First-principles data

compound & space group & case & theory & remark & density of states within about 0.2 eV of the Fermi energy [states/eV per atom] \\
\hline
orthorhombic Ca6Zn5Ga intermetallic & #65 & (010) facet, 7.6 Å slab & r2SCAN & doubtful & 0.795 \\